gas-phase oxidative addition TaHCp2 + Cl2 → TaHCp2Cl2
functional: r2SCAN-D4//ωB97X-D3(BJ)
remark: the same calculation in ωB97M-V missed its lab check on transition metals' reaction enthalpies; strong spin-orbit coupling is left out
heat of reaction ΔH at 298 K: -456.7 kJ mol⁻¹

the gas-phase protolysis Ir(acac)(cod) + CH3CH(CH3)OH → Ir(CH3CH(CH3)O)(cod) + Hacac, Hacac: acetylacetone (enol), acac: acetylacetonate, cod: 1,5-cyclooctadiene
functional: r2SCAN-D4//ωB97X-D3(BJ)
remark: the same calculation in ωB97M-V missed its lab check on transition metals' reaction enthalpies
heat of reaction ΔH at 298 K: 129.0 kJ mol⁻¹

gas-phase protolysis MoCp2Cl2 + CH3OH → Mo(CH3O)CpCl2 + CpH
functional: PW6B95-D3(BJ)//ωB97X-D3(BJ)
remark: the same calculation in ωB97M-V missed its lab check on transition metals' reaction enthalpies
heat of reaction ΔH at 298 K: 77.1 kJ mol⁻¹

homogeneous gas reaction in which SiH(OCH₃)₃ and AlH₃ swap ligands to yield SiH₂(OCH₃)₂ and AlH₂(CH₃O)
functional: PW6B95-D3(BJ)//ωB97X-D3(BJ)
remark: not checked against measurements
heat of reaction ΔH at 298 K: -19.9 kJ mol⁻¹

gas-phase protonolysis CpNi(NO) + N₂H₄ → Ni(NH₂NH)(NO) + CpH
functional: PW6B95-D3(BJ)//ωB97X-D3(BJ)
remark: the same calculation in ωB97M-V missed its lab check on transition metals' reaction enthalpies; spin-contaminated
heat of reaction ΔH at 298 K: 140.7 kJ mol⁻¹

WCl₂I₃ + HI → WClI₄ + HCl (gas-phase protonolysis)
functional: CCSD(T)//ωB97X-D3(BJ)
remark: the same calculation in ωB97M-V missed its lab check on transition metals' reaction enthalpies; strong spin-orbit coupling is left out
heat of reaction ΔH at 298 K: -5.6 kJ mol⁻¹

gas-phase PH₃ oxidative addition at the iridium center of [Ir(acac)(CO)₂] affording [IrH(acac)(PH₂)(CO)₂], acac: acetylacetonate
functional: PBE0-D3(BJ)//ωB97X-D3(BJ)
remark: the same calculation in ωB97M-V missed its lab check on transition metals' reaction enthalpies
heat of reaction ΔH at 298 K: -19.1 kJ mol⁻¹

vapor-phase conversion of RhCl(CO)₂ into RhH(SH)Cl(CO)₂ via H₂S oxidative addition
functional: PW6B95-D3(BJ)//ωB97X-D3(BJ)
remark: the same calculation in ωB97M-V missed its lab check on transition metals' reaction enthalpies
heat of reaction ΔH at 298 K: -34.1 kJ mol⁻¹